Formula	Symmetry	Functional	Calculated smallest direct gap [eV]
Ca5O6Sr	C2/m	GW (G0W0 from r2SCAN)	6.156